BaRu₂B₂ (I4/mmm, tetragonal), (001) face, slab: large by the study of adsorption in HSE06+D4 (starting from r2SCAN's structures) -> energy of adsorption of hydrogen from D4-corrected HSE06 -0.291 eV